Al3NPAs (space group P3m1), (11-20) surface, 7.3 Å film / PBE+D2 (remark: doubtful: it includes the strain energy of another functional's geometry) / E_surf: 0.58 J/m2
AlIn3P4 (space group P-43m), Hg substituting for Al, 1 in 4 / r²SCAN / a-axis lattice constant: 5.818 Å / average distance from the dopant site to its 4 nearest neighbors: 2.549 Å / ΔV/V (per-atom volumes): 1.252 %